Formula, Space group, System, Functional, Remark, Result
argutite (germanium oxide), -, "complex of substitutional Si on the Ge site and a Ge monovacancy (Si_Ge–V_Ge), charge -2, spin 1, about C1 symmetry, nucleus: O with 2 Ge at 1.90 to 1.91 Å, with the most spin", DD-PBE0 on HSE06 geometries, "the sign means little, as η is near 1", quadrupole coupling eQVzz/h of ¹⁷O -13.4 MHz
o-hafnium dioxide, Pca21, "complex of substitutional C on the O site and substitutional Sc on the Hf site (C_O–Sc_Hf), charge 0, spin 1/2, on the O site with 3 Hf at a mean 2.10 Å, about C1 symmetry, nucleus: O with 1 C at 1.42 Å, 1 Sc at 2.06 Å and 1 Hf at 2.14 Å, 1.42 Å from the atom with the most spin", r2SCAN on HSE06 geometries, this charge is never the stable one; the electron may be partly the host's own, quadrupole coupling eQVzz/h of ¹⁷O -7.54 MHz; net spin on the atom (in its Voronoi cell) 0.118 electrons
α-aluminium oxide, -, "substitutional Cr on the Al site (Cr_Al), charge +2, spin 1/2, about C1 symmetry, nucleus: O with 1 Cr at 1.68 Å and 3 Al at 1.99 to 2.23 Å, 1.68 Å from the atom with the most spin", DD-PBE0 on HSE06 geometries, "the sign means little, as η is near 1", quadrupole coupling eQVzz/h of ¹⁷O 1.65 MHz
rutile tin(IV) oxide, P42/mnm, "substitutional C on the O site (C_O), charge +3, spin 1/2, about C1 symmetry, nucleus: O with 3 Sn at 2.04 to 2.06 Å, 2.67 Å from the atom with the most spin", r2SCAN on HSE06 geometries, "this charge is never the stable one; a lower, rearranged state exists", quadrupole coupling eQVzz/h of ¹⁷O 6.46 MHz; net spin on the atom (in its Voronoi cell) 0.053 electrons